PBEsol predicts that TaSn2AlO6 (Fm-3m, No. 225) has a lowest optical-branch frequency at the BZ center (negative for an imaginary mode) of -119.1 cm⁻¹, an absorption edge at α = 10 μm⁻¹ of 3.003 eV, a R at 589 nm of 27.21 %, a real refractive index (589 nm) of 3.153, a real refractive index (193 nm) of 1.497 and an extinction coefficient at 193 nm of 2.143.
LDA gives Ta2PbK2O7 (I4/mmm, No. 139) a lowest optical-branch frequency at the BZ center (negative for an imaginary mode) of -68.20 cm⁻¹.
PET-OMat-S (machine-learned potential) gives Ir2NiSi2 (P-3m1, No. 164) a lowest optical-branch frequency at the BZ center (negative for an imaginary mode) of 117.2 cm⁻¹.
SevenNet-l3i5 (machine-learned potential) predicts that Cu4IrNiAl6 (P4mm) has a lowest optical-branch frequency at the BZ center (negative for an imaginary mode) of 41.47 cm⁻¹.
SevenNet-l3i5 (machine-learned potential) gives WMoPt2 (P4/mmm) a lowest optical-branch frequency at the BZ center (negative for an imaginary mode) of 75.58 cm⁻¹.
PBEsol gives Mn6Cu2In (Immm) (remark: not the ground state; doubtful) a lowest optical-branch frequency at the BZ center (negative for an imaginary mode) of 124.8 cm⁻¹.
LDA predicts that PbGeBr4 (C2/m, No. 12) has a lowest optical-branch frequency at the BZ center (negative for an imaginary mode) of 24.02 cm⁻¹.
rev-vdW-DF2 gives LiRbSe (P4/nmm, No. 129) (-2.4% uniaxial deformation along [100]) a lowest optical-branch frequency at the BZ center (negative for an imaginary mode) of 64.67 cm⁻¹.
PBEsol predicts that InCd2AuS4 (I-42m, No. 121) has a lowest optical-branch frequency at the BZ center (negative for an imaginary mode) of 13.97 cm⁻¹.
PET-OMat-S (machine-learned potential) predicts that UIr3B2 (P6/mmm) (+1% uniaxial strain along [0001]) has a lowest optical-branch frequency at the BZ center (negative for an imaginary mode) of 59.40 cm⁻¹.
PBEsol gives CdMg3F8 (Cmmm, No. 65) (biaxially strained by -1.5% in the (100) plane) a lowest optical-branch frequency at the BZ center (negative for an imaginary mode) of 45.15 cm⁻¹, a mean electronic dielectric constant ε∞ of 2.164 and a directionally averaged long-wavelength refractive index of 1.471.
SevenNet-0+D3(BJ) (machine-learned potential) gives CAl4Br6O (R3m, No. 160) a lowest optical-branch frequency at the BZ center (negative for an imaginary mode) of -98.48 cm⁻¹.
WC predicts that Li2HCl (R-3m, No. 166) (biaxially strained by +2% in the (0001) plane) has a lowest optical-branch frequency at the BZ center (negative for an imaginary mode) of 209.9 cm⁻¹.
PET-OMat-S (machine-learned potential) predicts that La9Ni2Sn3 (P-3m1) has a lowest optical-branch frequency at the BZ center (negative for an imaginary mode) of 15.44 cm⁻¹.
PBEsol predicts that RbBrF2 (R-3m, No. 166) has a lowest optical-branch frequency at the BZ center (negative for an imaginary mode) of 66.56 cm⁻¹, a mean electronic dielectric constant ε∞ of 2.178, a directionally averaged long-wavelength refractive index of 1.476 and an optical birefringence (extraordinary minus ordinary) of 0.201.
PBEsol gives Co2Ti3Al3 (P4/mmm) a lowest optical-branch frequency at the BZ center (negative for an imaginary mode) of 96.44 cm⁻¹.